Computed values

zinc-blende GaAs (space group F-43m), vacancy of As next to interstitial H, net spin 1 μB at charge +1 and 0 μB at charge 0
functional: r2SCAN meta-GGA
remark: one charge is never the lowest (negative U); such values missed their lab check
relaxation energy (charge 0, from the geometry of charge +1): 0.70 eV

monoclinic hafnia (space group P2₁/c), niobium–sulfur complex (Nb_Hf–S_O), charge 0, spin 1/2, on the O site with 3 Hf at a mean 2.08 Å, about C1 symmetry, nucleus: S with 1 Nb at 2.31 Å and 2 Hf at 2.38 to 2.53 Å, part of the defect, 2.31 Å from the atom with the most spin
functional: DD-PBE0 on HSE06 geometries
remark: the isotropic part lacks core polarization
isotropic ³³S hyperfine coupling a: -5.81 MHz
axial ³³S hyperfine coupling b (A∥ = a + 2b): 1.78 MHz

amorphous indium gallium zinc oxide with an atomic ratio of In:Ga:Zn = 10:1:1, O atom (bonded to 3 In; to 4 In without the defect; 2.92 Å from the defect) at an O vacancy (charge +2; the missing O was bonded to 3 In and 1 Ga; nearest metals Ga at 2.2 Å, In at 2.3 Å, In at 2.8 Å and Ga at 3.9 Å)
functional: HSE06 on r2SCAN geometries
remark: such values missed their lab check; a learned potential made the glass; includes a lasting rearrangement of the glass
quadrupole coupling C_Q of ¹⁷O: -4.43 MHz

S absorbed interstitially just under the Si-terminated (112) surface of WSi₂ (tetragonal), 1.2 S atoms/nm², most stable site 2.15 to 4.3 Å deep
functional: rev-vdW-DF2
remark: metastable, as a structure with a displaced host atom lies over 1 eV lower
largest displacement of a host atom: 1.09 Å
strain energy of the host lattice: 4.76 eV

bare Ir(111), Si atom (bonded to 2 H and 2 N) of intact adsorbed SiH2(NEt2)2, coverage 0.63 per nm²
functional: RPBE ΔSCF on r2SCAN+rVV10 geometries
remark: not checked against measurements; at best metastable, as a reacted form is lower; a charge-transfer final state, so the main line may lie higher
core-level Si 2p3/2 binding-energy shift (relative to Si bonded to 2 H and 2 N in gaseous SiH2(NEt2)2, after adding the adsorbate-free surface's work function): 0.12 eV

bare gold (111) substrate, gain peak (mostly the antisymmetric C-H stretch of CH3 bonded to Si) in the infrared difference spectrum (after less before, reacting groups only, field normal to the surface, 20 cm-1 line width) of the step SiMe3(NMe2) → SiMe3* + NMe2*, 1.2 nm² cell
functional: r2SCAN+rVV10
remark: such values missed their lab check in r2SCAN+rVV10; the real surface's full reconstruction is left out; the product may have lower forms
harmonic wavenumber: 3076 cm-1

hydrogen-terminated Si₀.₅Ge₀.₅ (100)-(2×1) with singly capped dimer atoms, modified by adding 4.9 × 10¹⁴ cm⁻² of HF, recoil ejection of GeH2SiF3 from the surface, kick along the outward normal to the group GeH2SiF3 as a whole, which has 1 Ge-Si bond to the surface and whose Ge lies 1.66 Å below the highest atom, 1.22 nm² cell at 0 K, one trajectory after a recoil of 4.507 eV
functional: r2SCAN molecular dynamics
remark: may be off, as the trajectory didn't conserve energy well
largest displacement in the slab (as the GeH2SiF3 comes clear): 0.76 Å

otherwise uncovered (110) surface of GaSb, reaction C2H5* + H* → C2H6(g) (recombinative desorption) at two bonded surface atoms (Ga-C2H5 and Sb-H), 1.58 nm² cell
functional: rev-vdW-DF2//r2SCAN+rVV10
remark: not checked against measurements
reaction energy (to the separated products): -0.44 eV
reaction energy (to the adsorbed products, before desorption): -0.65 eV
desorption energy of the gaseous product: 0.20 eV